Calculated properties

Task: estimate the GGA-PBE result for rhombohedral CsNa2Bi [R-3m].
Answer: heat of formation -0.37 eV atom⁻¹

Task: estimate the r2SCAN+rVV10 result for monoclinic YBrCl4 [P2_1].
Answer: heat of formation -1.83 eV atom⁻¹

Task: estimate the r²SCAN result for rhombohedral CsRbBr6 [R-3m].
Answer: heat of formation -1.06 eV atom⁻¹

Task: estimate the r²SCAN result for trigonal SmBiO2S [P3m1].
Answer: heat of formation -2.22 eV atom⁻¹

Task: estimate the r2SCAN+rVV10 result for monoclinic Hg2InSe3I [P2_1].
Answer: heat of formation -0.42 eV atom⁻¹

Q: What does HSE give for monoclinic InS3 [C2]?
A: The heat of formation is -0.33 eV atom⁻¹.

Task: estimate the r²SCAN result for tetragonal Rb4Ba5W7O28 [P-4].
Answer: heat of formation -2.67 eV atom⁻¹

Q: What does r2SCAN+rVV10 give for monoclinic TaO2(OH) [Cc]?
A: The heat of formation is -2.45 eV atom⁻¹.

Q: What does r2SCAN+rVV10 give for NbOF3 [Cm]?
A: The heat of formation is -3.23 eV atom⁻¹.

Q: What does r²SCAN give for tetragonal NaMn2SbS [P4mm]?
A: The heat of formation is -0.63 eV atom⁻¹.

Q: What does r2SCAN+rVV10 give for monoclinic TeSeO4 [P2_1]?
A: The heat of formation is -0.92 eV atom⁻¹.

Q: What does HSE give for monoclinic RaPbF4 [Cm]?
A: The heat of formation is -3.14 eV atom⁻¹.

Q: What does r²SCAN give for monoclinic Na2TiSi2O7·2H2O [C2]?
A: The heat of formation is -2.27 eV atom⁻¹.

Q: What does r²SCAN give for rhombohedral Rb3MoO3F3 [R3]?
A: The heat of formation is -2.66 eV atom⁻¹.

Task: estimate the r2SCAN+rVV10 result for CsTl3Te2 [P3m1].
Answer: heat of formation -0.53 eV atom⁻¹

Task: estimate the r2SCAN+rVV10 result for orthorhombic BaPbBiSb [Pmmm].
Answer: heat of formation -0.55 eV atom⁻¹